Simulation summary

r2SCAN+U shifted to the HSE06 gap gives monoclinic Ca₂NiWO₆ (C2/m) a direct absorption edge (α = 1 μm⁻¹) of 4.33 eV, a calculated E_onset − Eg of 0.06 eV, a direct absorption edge (α = 10 μm⁻¹) of 4.54 eV, an α_direct at λ = 589 nm of 0.00 per μm and an ideal solar conversion efficiency of a 0.5 micron thick PV cell without phonon-assisted absorption of 0.0 %.